| crystal | space group | system | theory | net magnetic moment [μB/atom] |
|---|---|---|---|---|
| manganese aluminum | Pm3̄m | ε_[111] = -1.5%, uniaxial | PBEsol+SOC | 0.93 |
| neptunium monosulfide | Pm3̄m | - | PBEsol | 2.25 |